* 1T-silicon ditelluride: vdW-DF3-opt2 heat of formation 0.06 eV atom⁻¹
* Ba5Zn2 [C2/c, No. 15]: r2SCAN+rVV10 heat of formation -0.08 eV atom⁻¹
* BaZn2O3 [Immm]: DFT-PBEsol heat of formation -1.87 eV atom⁻¹
* Zr6ON5 [Cmc21, No. 36]: DFT (r2SCAN) heat of formation -2.06 eV atom⁻¹
* pentamagnesium digallide [Ibam, No. 72]: DFT (r2SCAN) heat of formation -0.14 eV atom⁻¹ [observed: formation enthalpy = -48.53 kJ/mol, or -0.07185 eV/atom (derived from measured fusion and liquid mixing enthalpies, fusion and mixing calorimetry)]
* ReGa3 [P42/mnm, No. 136]: DFT (r2SCAN) heat of formation -0.10 eV atom⁻¹
* Ti3Ni12Ga [P-6m2, No. 187]: DFT (r2SCAN) heat of formation -0.41 eV atom⁻¹
* nickel tungstate [P21/c, No. 14]: r2SCAN+U+rVV10 heat of formation -1.85 eV atom⁻¹ [observed: NiWO4 (P2/c): formation enthalpy = -270.9 kcal/mol (298 K)]